{"formula": "As3Pd4Sr2Zn", "sg": "P-4m2, tetragonal", "xc": "r2SCAN", "(ρλ)_max (worst transport axis) [×10⁻¹⁶ Ω m²]": 29.3}
{"formula": "Au5Cu2La4", "sg": "P2/m, monoclinic", "xc": "r2SCAN", "(ρλ)_max (worst transport axis) [×10⁻¹⁶ Ω m²]": 21.2}
{"formula": "AlV3", "sg": "P4/mmm, tetragonal", "xc": "r2SCAN", "(ρλ)_max (worst transport axis) [×10⁻¹⁶ Ω m²]": 30.2}
{"formula": "SbSc3", "sg": "Pmmn, orthorhombic", "xc": "r2SCAN", "(ρλ)_max (worst transport axis) [×10⁻¹⁶ Ω m²]": 62.6}
{"formula": "Co2ScSi3", "sg": "C2/m, monoclinic", "xc": "r2SCAN", "(ρλ)_max (worst transport axis) [×10⁻¹⁶ Ω m²]": 62.7}
{"formula": "Al12CuZn3", "sg": "P4/mmm, tetragonal", "xc": "r2SCAN", "(ρλ)_max (worst transport axis) [×10⁻¹⁶ Ω m²]": 6.95}
{"formula": "Au14InPd", "sg": "Amm2, orthorhombic", "xc": "r2SCAN", "(ρλ)_max (worst transport axis) [×10⁻¹⁶ Ω m²]": 15.1}
{"formula": "La8SSn3Te4", "sg": "R-3m, rhombohedral", "xc": "r²SCAN+rVV10", "(ρλ)_max (worst transport axis) [×10⁻¹⁶ Ω m²]": 35.0}
{"formula": "AlGa3Zn3", "sg": "R-3, rhombohedral", "xc": "r2SCAN", "(ρλ)_max (worst transport axis) [×10⁻¹⁶ Ω m²]": 8.74}
{"formula": "InSb2Se", "sg": "Cm, monoclinic", "xc": "r²SCAN+rVV10", "(ρλ)_max (worst transport axis) [×10⁻¹⁶ Ω m²]": 53.7}
{"formula": "GaMn2N", "sg": "P6_3/mmc, hexagonal", "xc": "r2SCAN", "(ρλ)_max (worst transport axis) [×10⁻¹⁶ Ω m²]": 26.3}
{"formula": "Ni4Pt", "sg": "Imma, orthorhombic", "xc": "r2SCAN", "(ρλ)_max (worst transport axis) [×10⁻¹⁶ Ω m²]": 11.2, "spin polarization P of the electric current [%]": 48}
{"formula": "Al4Cu2Y3", "sg": "C2/m, monoclinic", "xc": "r2SCAN", "(ρλ)_max (worst transport axis) [×10⁻¹⁶ Ω m²]": 30.3}
{"formula": "Mg2Rh3Zr", "sg": "P-3m1, trigonal", "xc": "r2SCAN", "(ρλ)_max (worst transport axis) [×10⁻¹⁶ Ω m²]": 19.3}
{"formula": "In2ScY3", "sg": "Cmmm, orthorhombic", "xc": "r2SCAN", "(ρλ)_max (worst transport axis) [×10⁻¹⁶ Ω m²]": 35.4}
{"formula": "CdFeO4Sn", "sg": "Imma, orthorhombic", "xc": "r²SCAN+U", "(ρλ)_max (worst transport axis) [×10⁻¹⁶ Ω m²]": 738}
{"formula": "BiPd5Sb", "sg": "P4/mmm, tetragonal", "xc": "r2SCAN", "(ρλ)_max (worst transport axis) [×10⁻¹⁶ Ω m²]": 13.7}
{"formula": "GaNiS2", "sg": "R3m, rhombohedral", "xc": "r2SCAN", "(ρλ)_max (worst transport axis) [×10⁻¹⁶ Ω m²]": 56.3}
{"formula": "CaPd9Zr2", "sg": "P4/mmm, tetragonal", "xc": "r2SCAN", "(ρλ)_max (worst transport axis) [×10⁻¹⁶ Ω m²]": 25.8}
{"formula": "LaRh3Sn2", "sg": "P6/mmm", "xc": "r2SCAN", "(ρλ)_max (worst transport axis) [×10⁻¹⁶ Ω m²]": 41.6}
{"formula": "GaNSbSc4", "sg": "Cmcm, orthorhombic", "xc": "r2SCAN", "(ρλ)_max (worst transport axis) [×10⁻¹⁶ Ω m²]": 42.9, "spin polarization P of the electric current [%]": 23}
{"formula": "Ge4Ni15Zr", "sg": "P4/mmm, tetragonal", "xc": "r2SCAN", "(ρλ)_max (worst transport axis) [×10⁻¹⁶ Ω m²]": 46.1}
{"formula": "Ni2YZn2", "sg": "I4/mmm, tetragonal", "xc": "r2SCAN", "(ρλ)_max (worst transport axis) [×10⁻¹⁶ Ω m²]": 31.9}
{"formula": "YMg3Ni2", "sg": "C2/m", "xc": "r2SCAN", "(ρλ)_max (worst transport axis) [×10⁻¹⁶ Ω m²]": 23.2}
{"formula": "Sc6SiAs2S3", "sg": "C2/m", "xc": "r2SCAN", "(ρλ)_max (worst transport axis) [×10⁻¹⁶ Ω m²]": 20.5}
{"formula": "YNiPt", "sg": "Imma", "xc": "r2SCAN", "(ρλ)_max (worst transport axis) [×10⁻¹⁶ Ω m²]": 20.1}
{"formula": "Ag2LaSc3", "sg": "P4/mmm, tetragonal", "xc": "r2SCAN", "(ρλ)_max (worst transport axis) [×10⁻¹⁶ Ω m²]": 48.9}
{"formula": "Ca4Pd3", "sg": "R-3m, rhombohedral", "xc": "r2SCAN", "(ρλ)_max (worst transport axis) [×10⁻¹⁶ Ω m²]": 23.8}
{"formula": "MgPd3Sb2", "sg": "C2/m, monoclinic", "xc": "r2SCAN", "(ρλ)_max (worst transport axis) [×10⁻¹⁶ Ω m²]": 32.9}
{"formula": "AsNb", "sg": "Cmcm, orthorhombic", "xc": "r2SCAN", "(ρλ)_max (worst transport axis) [×10⁻¹⁶ Ω m²]": 21.3}
{"formula": "LiO4RuSn", "sg": "Imma, orthorhombic", "xc": "r2SCAN", "(ρλ)_max (worst transport axis) [×10⁻¹⁶ Ω m²]": 337, "spin polarization P of the electric current [%]": -17}
{"formula": "AsGeS2Y4", "sg": "P2/m, monoclinic", "xc": "r2SCAN", "(ρλ)_max (worst transport axis) [×10⁻¹⁶ Ω m²]": 26.5}